Simulation summary

Within r2SCAN, S on O's site next to Ti on Hf's site in monoclinic HfO2 in P21/c (charge 0, on the O site with 4 Hf at 2.14 to 2.25 Å) (remark: such values missed their lab check) is found to have an O 1s E_B(defective) − E_B(pristine) in the initial-state picture for an atom 3.3 Å from the defect centre of -0.01 eV, an O 1s E_B(defective) − E_B(pristine) in the initial-state picture for an atom 3.5 Å from the defect centre of -0.02 eV, an initial-state O 1s core-level binding-energy shift relative to the perfect crystal, averaged over 2 atoms 3.7 Å from the defect center of -0.10 eV and an O 1s E_B(defective) − E_B(pristine) in the initial-state picture for an atom 3.9 Å from the defect centre of -0.02 eV.